Formula	Space group	Theory	Result
CaRh4In3	P4/mmm	r²SCAN	average Bader volume per Ca atom 11.2 Å³; average Bader volume per Rh atom 19.3 Å³; average Bader volume per In atom 15.8 Å³
BaPtSi2	Pmmn	r²SCAN	elastic constant C44 43.2 GPa; elastic constant C55 9.8 GPa; elastic constant C66 55.4 GPa
WRh3Ga2	#123	r²SCAN	W 5d orbital occupancy per atom 4.8; tungsten 5d band centre (filled states only, Fermi level at zero) -3.16 eV; Rh 4d orbital occupancy per atom 8.3; rhodium 4d band centre (filled states only, Fermi level at zero) -3.29 eV; Ga 4s orbital occupancy per atom 1.0; gallium 4s band centre (filled states only, Fermi level at zero) -8.20 eV
C14H28CoN2O16P4	#2	r2SCAN+rVV10	N 2p orbital occupancy per atom 3.9; occupied N 2p band center relative to the valence band maximum -8.87 eV; H 1s orbital occupancy per atom 0.5; occupied H 1s band center relative to the valence band maximum -7.28 eV; Co 3d orbital occupancy per atom 7.2; occupied Co 3d band center relative to the valence band maximum -1.80 eV
SnMoO4	#109	r²SCAN	Sn-site V_zz 7.54 ×10²¹ V/m²; (V_xx − V_yy)/V_zz at the Sn site 0.19; Mo-site V_zz -9.19 ×10²¹ V/m²; (V_xx − V_yy)/V_zz at the Mo site 0.53; size of the Mo NMR quadrupolar coupling C_Q 4.89 MHz; highest NQR transition frequency for Mo 1.40 MHz
Ag2BiAlSe4	Pmn21	r2SCAN+rVV10	mean atomic volume 26.8 Å3/atom
Ba2ZnGa2	#71	r²SCAN	volume-normalised absorption cross-section of a small spherical particle in water over 400–700 nm 17 μm²/μm³; volume-normalised absorption cross-section of a small spherical particle in water over 700–1350 nm 6.0 μm²/μm³
MgMnNiRh	#216	r²SCAN	3d-projected local density of states at the Fermi level per eV per manganese atom 0.35; 3d-projected local density of states at the Fermi level per eV per nickel atom 0.25; 4d-projected local density of states at the Fermi level per eV per rhodium atom 0.31
Ca2PtAu3Al4	#115	r²SCAN	average Bader volume per Ca atom 14.1 Å³; average Bader volume per Pt atom 29.9 Å³; average Bader volume per Au atom 34.7 Å³; average Bader volume per Al atom 8.8 Å³
C20H28N8Na2NiO6	#2	r2SCAN+rVV10	conduction-band effective mass 44.00 m₀
WRuRhPt	#47	r²SCAN	perceptual lightness L* 85; CIELAB a* (+ red, − green) 0.00; b* 0.00; C*_ab 0.00
Cs2Al2O3F2	C2/m	r²SCAN	enthalpy of formation -3.12 eV/atom
La2Rh4Bi3	#64	r²SCAN	La 5d orbital occupancy per atom 2.1; lanthanum 5d band centre (filled states only, Fermi level at zero) -2.75 eV; La 4f orbital occupancy per atom 0.2; lanthanum 4f band centre (filled states only, Fermi level at zero) -1.95 eV; Rh 4d orbital occupancy per atom 8.5; rhodium 4d band centre (filled states only, Fermi level at zero) -2.39 eV
Sr2YCo2GaO7	#46	r2SCAN+U	average Bader volume per Sr atom 16.4 Å³; average Bader volume per Y atom 12.3 Å³; average Bader volume per Co atom 10.1 Å³; average Bader volume per Ga atom 9.5 Å³; average Bader volume per O atom 14.1 Å³
Na6SrI8	#225	r2SCAN+rVV10	mean Bader effective charge Q_B of Na 0.87 e; mean Bader effective charge Q_B of Sr 1.53 e; mean Bader effective charge Q_B of I -0.84 e
La3IrGa3Sn2	#189	r²SCAN	real part of the dielectric function at 633 nm 6.9; imaginary part of the relative permittivity at 633 nm 22
Mg5Zn6	Cmmm	r²SCAN	Zn 3d orbital occupancy per atom 10; zinc 3d band centre (filled states only, Fermi level at zero) -7.72 eV
Cr2Ti4O11	#2	HSE06	computed band-gap energy 2.84 eV
Ca5LaMg6	#71	r²SCAN	enthalpy of formation -0.09 eV/atom
BaMg2Ir2	#139	r²SCAN	N(E_F) with SOC 0.20 per eV per atom
Ba2Pt6GaSb	#12	r²SCAN	mean Bader effective charge Q_B of Ba 1.39 e; mean Bader effective charge Q_B of Pt -0.66 e; mean Bader effective charge Q_B of Ga 0.65 e; mean Bader effective charge Q_B of Sb 0.55 e
InAs3O9	#9	r2SCAN+SOC	spin splitting ΔE_VB 0.00 meV; conduction-band spin splitting 0.00 meV
Sc2S3	#12	r²SCAN	E(VB) − E(VB−1) 0.00 eV
NiAuAs2	#164	r²SCAN	Ni-site V_zz -1.56 ×10²¹ V/m²; (V_xx − V_yy)/V_zz at the Ni site 0.00; size of the Ni NMR quadrupolar coupling C_Q 6.10 MHz; highest NQR transition frequency for Ni 3.05 MHz; As-site V_zz 3.74 ×10²¹ V/m²; (V_xx − V_yy)/V_zz at the As site 0.00
SrEuTiO4	I4mm	r²SCAN	splitting between the top valence band and the next same-spin band 0.00 eV
Ta6WFe5	#65	r²SCAN	shear modulus μ 87.7 GPa; modulus of elasticity in tension 230 GPa; Poisson's coefficient ν 0.31; ρ_calc 14.5 g cm⁻³; bulk modulus B 204 GPa; universal anisotropy index A^U 0.03
MnN	#59	r²SCAN	3d-projected local density of states at the Fermi level per eV per manganese atom 0.46; 2p-projected local density of states at the Fermi level per eV per nitrogen atom 0.21
PtAgAu	#156	r²SCAN	Ag-site V_zz -4.60 ×10²¹ V/m²; (V_xx − V_yy)/V_zz at the Ag site 0.00
RhCuAl2	#123	r²SCAN	mean atomic volume 13.1 Å3/atom
Ca2MgIr3	#194	r²SCAN	N(E_F) 0.90 per eV per atom
Rb2MnI2Cl4	I4/mmm	r2SCAN+U+rVV10	valence band edge splitting ΔE_v between spin channels 0.11 eV; width of the fully spin-polarized energy window above the CBM 2.35 eV
Ca3Au2In4	#12	r²SCAN	unscreened Drude plasma energy 3.77 eV; minimum unscreened ħω_p over polarizations 2.95 eV; position of the lowest plasmon resonance 11.16 eV; LSPR quality factor −ε′/ε″ (λ = 633 nm) 0.29; solar absorptance of an opaque sample 40 %; luminous transmittance of a 10 nm thick film 24 %